WZrSi2 in Pmc21, (010) surface plane, t_film = 5.0 Å by DFT-PBEsol => average DOS within approximately ±0.2 eV of the Fermi level 0.480 states/eV per atom
ordered Cd0.5Hg0.5S0.5Se0.5 in P3m1 by DFT (LDA) => cell volume per atom 26 Å3/atom
Sb2Se2Te in R3m, neutral point defect V(Se) (6-fold site), 35-atom supercell, elemental reference states by PBE+D3(BJ) => defect formation energy 1.9 eV
anatase HfO2, (110) surface plane, t_film = 4.2 Å by HSE06@PBE => calculated smallest direct gap 4.522 eV; vs experiment: bulk HfO2 (phase not stated): smallest direct gap 5.9 eV